Calculated properties

1. ordered Hf₁.₅Zr₁.₅Sn (space group Pmmm, no. 47): DFT-r2SCAN average QTAIM atomic volume of Hf 20.1 Å³, average QTAIM atomic volume of Zr 18.8 Å³, average QTAIM atomic volume of Sn 29.4 Å³
2. La₂MgAl intermetallic (space group P4/mmm, no. 123): DFT-r2SCAN formation enthalpy -0.26 eV atom⁻¹
3. Cs2KNpF6 (space group R-3m): r2SCAN+U Np spin moment magnitude (with SOC) 3.30 μ_B, net spin magnetic moment including spin–orbit interaction 3.88 μB per formula unit
4. ThNa₂GeSe₄ (space group P2/m, no. 10): r2SCAN+SOC valence-band spin splitting Δv 0.00 meV, spin-splitting coefficient αVB 0.00 eV Å, energy separation of the spin-split conduction bands 0.00 meV, k-linear conduction-band spin-splitting coefficient 0.00 eV Å